Computed values

GeS2 in P42/nmc, Se substituting for S, 1 in 16
functional: rVV10
substitutional energy: 0.4 eV